First-principles data

Crystal  Symmetry  System  Theory  Remark  Result
Sc(Me-amd)2 adsorbed on Sc/Si-terminated ScSi(010) (axes c < a < b)  -  Me-amd: N,N'-dimethylacetamidinate  r²SCAN+rVV10//rev-vdW-DF2  the same calculation in rev-vdW-DF2 missed its lab check; the program warned about an electronic state  formation energy ΔE_f with respect to solid scandium and gaseous CH4, NH3 and H2 4.13 eV
TiO2 in the rutile structure with Ti partially replaced by Mg and Ta (1 and 2, respectively, in 16 formula units)  -  minimum-energy configuration among those examined, no residual stress, sp. gr. Cm  DFT-PBEsol  not checked against measurements; the rutile cell can't hold a distortion that may lower it  frequency of the lowest optical mode at Γ in the 48-atom cell without LO-TO splitting 58 cm⁻¹; highest Γ-point optical phonon frequency (48-atom cell, without LO-TO splitting) 848 cm⁻¹
asymmetric 27.8° grain boundary (2 -8 7)/(-10 4 1) (Σ13) in CsCl-type RhAl  -  -  DFT-PBEsol  not checked against measurements; a lower structure may exist  specific grain boundary energy 1.76 J/m²
amorphous In-Ga-Zn oxide (In:Ga:Zn = 4:2:3)  -  In atom (neighbours O at 2.08, 2.10, 2.12, 2.13 and 2.22 Å; nearest metal Zn at 2.97 Å; 4.73 Å from the defect) at an O vacancy (charge +1; the missing O was bonded to 3 In; nearest metals In at 2.1 Å, In at 2.1 Å, In at 2.5 Å, Zn at 2.9 Å and In at 3.3 Å)  HSE06 on r²SCAN geometries  not checked against measurements; a learned potential made the glass; it may ionize in a larger cell; this method's Ga and In couplings were 30 to 70% too small in two measured radicals; the isotropic part lacks core polarization; this form is never the stable one in HSE06  ¹¹⁵In hyperfine tensor average (A_xx + A_yy + A_zz)/3 127 MHz; A_min(¹¹⁵In) (hyperfine principal value of smallest magnitude) 124 MHz; principal value of A(¹¹⁵In) with the second-largest magnitude 124 MHz; principal ¹¹⁵In hyperfine coupling constant of greatest magnitude 134 MHz
product complex of the gas-phase ligand exchange Ti(N(CH3)2)3Cp + BH3 → TiH(N(CH3)2)2Cp + BH2N(CH3)2  -  total electron spin 0  ωB97X-D3(BJ)  -  Ti-N bond length (bond that breaks during the reaction) 2.22 angstrom; Mayer bond order (MBO) of the Ti–N bond cleaved during the reaction 0.45; B-H bond length (bond that breaks during the reaction) 3.65 angstrom; Mayer bond order (MBO) of the B–H bond cleaved during the reaction 0.00; r_Ti–H (bond formed during the reaction) 1.67 angstrom; Ti-H Mayer bond order (bond formed by the reaction) 0.91
slab of hexagonal wurtzite AlN(0001) in contact on both sides with the Zr-terminated surface of short-circuited ZrB2(0001) electrodes  -  8 cation planes thick, AlB2-type ZrB2 strained to fit the film, abrupt single-domain model, at the interface that the polarization points away from  r²SCAN+rVV10  not checked against measurements  d_int (last cation plane of the film to first plane of the electrode) 2.46 angstrom; out-of-plane buckling of the electrode's atomic layer adjacent to the film 0.00 angstrom; Bader charge per unit area of the electrode half nearer the interface 6.73 e/nm²; avg. Bader charge, outermost film N -2.35 e; maximum height of the film's N atoms above its outermost cation plane 0.65 angstrom
gas-phase reaction Se(OtBu)2 + H2O → Se(OH)(OtBu) + tBuOH  -  -  PBE0-D3(BJ)  not checked against measurements  reaction enthalpy at 298 K 13.5 kJ/mol; ΔrS(298 K, 1 bar) 41 J/(mol K)
unmodified gold (111)  -  ordered monolayer of the carboxylic acid C13H26O2 (R-COOH → RCOO* + ½ H2, R = dodecyl), 4.58 molecules/nm², 1 per cell  optB88-vdW on rev-vdW-DF2 geometries  not checked against measurements; noisy by about 0.05 eV; without the herringbone reconstruction  substrate workfunction (WF) before SAM deposition 5.46 eV
interstitial O in amorphous InGaZnO4 of low density (5.24 g/cm³)  -  at a site where it rests at charge 0 as a peroxide ion, with O bonded to Zn at 1.96 Å, Zn at 2.10 Å, In at 2.23 Å, and O bonded to Zn at 2.01 Å, In at 2.32 Å  DD-PBE0  a learned potential made the glass; not checked against measurements, and a related check on crystals missed; a single hole may be bound too weakly; one site in one model  acceptor level (-1/0) below E_c 1.15 eV; double acceptor level (-2/-1) below E_c 1.77 eV; acceptor level (-1/0) above E_v 2.76 eV; double acceptor level (-2/-1) above E_v 2.14 eV
free-standing ZrO2 slab (parent phase: polar orthorhombic Pca21, orientation: (001), cation layers: 4)  -  bulk polarization along c, pristine surfaces, named by the polarization of the unrelaxed slab  r²SCAN+rVV10  not checked against measurements; the film left that phase as it relaxed, and what it became depends on the search  interlayer spacing between cation layers 1 and 2 (numbered from the positively polarized surface) 2.671 angstrom; interlayer spacing between cation layers 2 and 3 (numbered from the positively polarized surface) 2.672 angstrom; interlayer spacing between cation layers 3 and 4 (numbered from the positively polarized surface) 2.672 angstrom
solid Co(C9H15O2)3 (C9H15O2 has SMILES CCCCC(C(C)=O)=C(C)[O-])  -  P-1 molecular crystal with 2 formula units in the primitive unit cell  r²SCAN+rVV10//rev-vdW-DF2  the same calculation in rev-vdW-DF2 missed its lab check on differences between like compounds  magnitude of the static lattice energy (vibrations neglected) 211.8 kJ/mol; sublimation enthalpy ΔH_sub at 298 K 207.3 kJ/mol
Si at the (10-13)[1-210] symmetric tilt grain boundary in hcp Ru  -  one solute atom per 0.67 nm²  DFT-PBEsol  only its sign in r2SCAN was checked against measurements  change in ideal work of separation per segregant atom, Rice-Wang thermodynamic model, segregant at its most favourable site on either fracture surface (negative if embrittling) -0.90 eV
SiH3SiH(ads) → SiH3(ads) + SiH(ads) on RhSi(011) with Si termination, MnP structure type, axes b < a < c  -  -  RPBE//rev-vdW-DF2  -  forward barrier E_a,fwd, referenced to the adsorbed reactant 0.65 eV
the reaction Al(acac)(CH3)* → Al(acac)* + CH3* on Al/Co-terminated CoAl(110)  -  acac: acetylacetonate  optB88-vdW//rev-vdW-DF2  the same calculation in rev-vdW-DF2 missed its lab check; the program warned about an electronic state  forward barrier E_a,fwd, referenced to the adsorbed reactant 0.54 eV
α-TiCr2  -  r2SCAN-optimized geometry  DFT-PBEsol  -  ρλ at constant λ 12.4 ×10⁻¹⁶ Ω m²
iridium monosilicide  Pnma  Ir vacancy  DFT-r2SCAN  this method missed its lab check on diffusion in compounds; the perfect crystal would probably distort at 0 K; a lower path may exist; the crystal distorts easily, so it may depend on the cell  energy barrier for migration in the a direction, E_m 2.91 eV; activation energy for migration along [010] 2.82 eV; migration barrier along c 2.99 eV